DFT results

Pt3Bi4 (C2/m, monoclinic)
functional: DFT (r2SCAN)
remark: metallic, and in good metals electrons carry most of the heat
B/G: 2.92
longitudinal sound velocity: 2.97 km s⁻¹
shear sound velocity: 1.44 km s⁻¹
average elastic wave velocity v_m: 1.62 km s⁻¹
T_D: 165 K
lower limit of lattice thermal conductivity: 0.38 W/m·K

Tm2ReC2 (Pnma, orthorhombic)
functional: DFT (r2SCAN)
remark: metallic, and in good metals electrons carry most of the heat
B/G: 1.61
longitudinal sound velocity: 4.71 km s⁻¹
shear sound velocity: 2.75 km s⁻¹
average elastic wave velocity v_m: 3.05 km s⁻¹
T_D: 362 K
lower limit of lattice thermal conductivity: 0.90 W/m·K

EuBi2 (Cmcm, orthorhombic)
functional: r2SCAN+rVV10
remark: metallic, and in good metals electrons carry most of the heat
B/G: 1.80
longitudinal sound velocity: 2.74 km s⁻¹
shear sound velocity: 1.55 km s⁻¹
average elastic wave velocity v_m: 1.72 km s⁻¹
T_D: 163 K
lower limit of lattice thermal conductivity: 0.33 W/m·K

SrLa3Al2 (Pmc21, orthorhombic)
functional: DFT (r2SCAN)
remark: metallic, and in good metals electrons carry most of the heat
B/G: 1.94
longitudinal sound velocity: 3.54 km s⁻¹
shear sound velocity: 1.95 km s⁻¹
average elastic wave velocity v_m: 2.18 km s⁻¹
T_D: 205 K
lower limit of lattice thermal conductivity: 0.41 W/m·K

RhInSb (F-43m, cubic)
functional: DFT (r2SCAN)
remark: metallic, and in good metals electrons carry most of the heat
B/G: 3.68
longitudinal sound velocity: 4.18 km s⁻¹
shear sound velocity: 1.87 km s⁻¹
average elastic wave velocity v_m: 2.11 km s⁻¹
T_D: 226 K
lower limit of lattice thermal conductivity: 0.57 W/m·K

Sr3InGaSn2 (Imm2, orthorhombic)
functional: DFT (r2SCAN)
remark: metallic, and in good metals electrons carry most of the heat
B/G: 1.46
longitudinal sound velocity: 3.82 km s⁻¹
shear sound velocity: 2.28 km s⁻¹
average elastic wave velocity v_m: 2.53 km s⁻¹
T_D: 236 K
lower limit of lattice thermal conductivity: 0.46 W/m·K

Pd6Au5Al (Immm, orthorhombic)
functional: DFT (r2SCAN)
remark: metallic, and in good metals electrons carry most of the heat
B/G: 4.91
longitudinal sound velocity: 3.82 km s⁻¹
shear sound velocity: 1.53 km s⁻¹
average elastic wave velocity v_m: 1.73 km s⁻¹
T_D: 205 K
lower limit of lattice thermal conductivity: 0.60 W/m·K

La2RhZn2 (C2/m)
functional: DFT (r2SCAN)
remark: metallic, and in good metals electrons carry most of the heat
B/G: 3.16
longitudinal sound velocity: 3.42 km s⁻¹
shear sound velocity: 1.61 km s⁻¹
average elastic wave velocity v_m: 1.82 km s⁻¹
T_D: 186 K
lower limit of lattice thermal conductivity: 0.44 W/m·K